V2MnOs2 (space group I4mm) by RPA@r²SCAN => formation energy referenced to the I4/mmm phases of V2Mn3 and V2Os3 -70.06 meV per atom